The etch step (*Ge)2(*GeH)Ge(OH) + HF(g) + H2O(g) → (*Ge)(*GeH)GeF(OH) + *GeH + H2O(g) (HF breaking the Ge-Ge back bond, with H2O as the proton's relay) on Ge(100)-(2×1) surface with one OH and one H per dimer (all OH on the same side of the dimer row) (Ge centre, initial d(Ge–O) = 1.80 Å, d(Ge–Ge) = 2.44, 2.45, 2.52 Å, breaking the bond initially 2.44 Å long, 1.28 nm² cell) was studied in r²SCAN+rVV10, where its Ge-F distance at the transition state (a bond that the reaction forms) equals 1.84 Å, its O-H distance at the transition state (a bond that the reaction forms) equals 1.00 Å, its Ge-H distance at the transition state (a bond that the reaction forms) equals 1.85 Å, its scissile F–H bond length in the transition structure equals 1.52 angstrom, its scissile O–H bond length in the transition structure equals 1.20 angstrom and its TS bond distance of the Ge–Ge bond cleaved in the reaction equals 3.48 angstrom.